DFT results

Sr<sub>2</sub>CdAsSb (space group #36) (under biaxial strain of +1% in the (010) plane) was studied in DD-r2SCANH, where its calculated lowest direct bandgap equals 1.124 eV.

Within PBEsol, Ga<sub>3</sub>NPAs (space group #8) is found to have a calculated E<sub>gap</sub> of 0.00 eV.